[DFT-HSE06] monoclinic Ga2O3, substitutional technetium impurity at the gallium site, charge +3, spin 1/2, on the Ga site with 4 O at a mean 1.84 Å, about Cs symmetry, nucleus: Ga with 6 O at 1.87 to 2.18 Å, 3.35 Å from the atom with the most spin (remark: the isotropic part lacks core polarization): ⁶⁹Ga isotropic hyperfine coupling = 9.15 MHz, Ga-69 dipolar hyperfine constant A_dip (A∥ = A_iso + 2A_dip) = 1.28 MHz
[DFT-HSE06] GaAs, substitutional silver impurity at the gallium site, charge -1, spin 1/2, about C1 symmetry, nucleus: Ga with 4 As at 2.42 to 2.46 Å, 2.42 Å from the atom with the most spin (remark: sensitive to the k-mesh; the isotropic part lacks core polarization): ⁶⁹Ga isotropic hyperfine coupling = -38.5 MHz, Ga-69 dipolar hyperfine constant A_dip (A∥ = A_iso + 2A_dip) = -0.81 MHz
[PBEsol on HSE06 geometries] GaP, substitutional germanium impurity at the phosphorus site, charge 0, spin 1/2, about C1 symmetry, nucleus: Ga with 3 P at 2.36 to 2.37 Å and 1 Ge at 2.38 Å, 2.38 Å from the atom with the most spin (remark: sensitive to the k-mesh; the isotropic part lacks core polarization): ⁶⁹Ga isotropic hyperfine coupling = -27.4 MHz, Ga-69 dipolar hyperfine constant A_dip (A∥ = A_iso + 2A_dip) = -0.74 MHz
[DFT-HSE06] GaN, substitutional calcium impurity at the gallium site neighboring a substitutional zinc impurity at the gallium site, charge -1, spin 1/2, about Cs symmetry, nucleus: Ga with 4 N at 1.92 to 1.94 Å, 1.92 Å from the atom with the most spin, mean of 2 alike (remark: the isotropic part lacks core polarization): ⁶⁹Ga isotropic hyperfine coupling = -97.4 MHz, Ga-69 dipolar hyperfine constant A_dip (A∥ = A_iso + 2A_dip) = 1.01 MHz